Within r2SCAN+SOC, C4H6N2O [Fdd2] is found to have a r2SCAN E_g w/ SOC of 4.18 eV.
Within r2SCAN+SOC, CsBiMgSe3 [#11] is found to have a r2SCAN E_g w/ SOC of 1.38 eV.
Within r2SCAN+SOC, KNaGa2Cl8 [#148] is found to have a r2SCAN E_g w/ SOC of 5.19 eV.
C10H9NO4 [P-1] was studied in r2SCAN+SOC, where its r2SCAN E_g w/ SOC equals 2.41 eV.
Within r2SCAN+SOC, C3H9N3O3 [#2] is found to have a r2SCAN E_g w/ SOC of 4.15 eV.
Within r2SCAN+SOC, Cs2ZnTiSe4 [#70] is found to have a r2SCAN E_g w/ SOC of 2.20 eV.
CsNa2TaO4 [#121] was studied in r2SCAN+SOC, where its r2SCAN E_g w/ SOC equals 4.34 eV.
Cu6Zn3As4S12 [#1] was studied in r2SCAN+SOC, where its r2SCAN E_g w/ SOC equals 0.98 eV.
CuHgPaTe3 [#11] was studied in r2SCAN+SOC, where its r2SCAN E_g w/ SOC equals 0.25 eV.
Within r2SCAN+SOC, Y3Si2O6Cl5 [#12] is found to have a r2SCAN E_g w/ SOC of 5.14 eV.
tetragonal double perovskite Sr2CdWO6 [#87] was studied in r2SCAN+SOC, where its r2SCAN E_g w/ SOC equals 3.49 eV.
C14H9BrN2 [#4] was studied in r2SCAN+SOC, where its r2SCAN E_g w/ SOC equals 2.59 eV.